CoCl2(10-14) with an extra CoCl2 formula unit, reaction Co(N2H4)* + N2H4(g) → Co(N2H4)2* at the added Co atom (originally bonded to 4 Cl), 1.49 nm² surface cell
functional: rev-vdW-DF2//r²SCAN+rVV10
remark: not checked against measurements; its electronic state is in doubt
reaction energy of the ligand's uptake: -1.32 eV

fluorinated m-HfO2(-111) with 18.3 F/nm², reaction Hf(CH3COO)3* + F* + CH3COOH(g) → Hf(CH3COO)4* + HF(g) at a top Hf atom (originally bonded to 6 F; already out on the surface, 6.3 Å from its lattice site), 1.31 nm² supercell with the surface rebuilt
functional: r²SCAN+rVV10
remark: not checked against measurements; crowded by its periodic images; includes a rearrangement of the surface; the surface has many rebuilt forms, and lower ones may exist; the surface is metastable, as it has a lower form
reaction energy of the ligand's uptake: -0.24 eV